Simulation summary

body-centered tetragonal indium metal | rSCAN | density of states within about 0.2 eV of the Fermi level: 0.442 states/eV per atom | mean Fermi velocity: 15.22 10⁵ m/s
Al₄P₃As (I-42m), +0.5% biaxial strain in the (001) plane | LDA | calculated band gap: 1.34 eV